First-principles data

According to HSE06@PBE, the (001) facet of LiAgF4 (#14) (12.1 Å thick layer) has an ionisation energy of 10.22 eV.
At the HSE06@PBE level, the (001) facet of ordered SrHf0.5Zr0.5O3 (#14) (5.9 Å thick layer) shows an ionisation energy of 6.20 eV.
At the DFT-PBE level, the (110) facet of zinc-blende aluminum monophosphide (11.6 Å thick layer) shows an ionisation energy of 5.73 eV.
At the rSCAN level, the (010) facet of ferroelectric orthorhombic hafnium(IV) oxide (10.1 Å thick layer) shows an ionisation energy of 7.46 eV.
At the DFT-PBE level, a (110)-oriented film of magnesium monoxide (MgO) (approximately 10 Å thick) shows an ionisation energy of 4.62 eV.
According to DFT-PBEsol, the (100) facet of MgCdZnO3 (#44) (6.7 Å thick layer) has an ionisation energy of 5.58 eV.
According to PBE+D3(BJ), the (110) surface of CdZnTe2 (I-42d) (8.9 Å film) has an ionisation energy of 5.22 eV.
At the PW91 level, the (110) facet of ordered Ge0.5Si0.5O2 (#20) (5.1 Å thick layer) shows an ionisation energy of 8.48 eV.
According to HSE06@PBE, the (100) facet of hafnium(IV) silicate (HfSiO4) (#119) (5.6 Å thick layer) has an ionisation energy of 7.23 eV.
At the DFT-PBE level, the (010) facet of GeSi5 (#44) (H-terminated 11.6 Å slab) shows an ionisation energy of 4.50 eV.
According to DFT-HSE06, the (001) surface of ThGeO4 (I41/a) (14.3 Å film) has an ionisation energy of 7.86 eV.
At the DFT-PBEsol level, the (100) surface of Zr4CAs4 (I4/mmm) (4.6 Å film) shows an ionisation energy of 4.35 eV.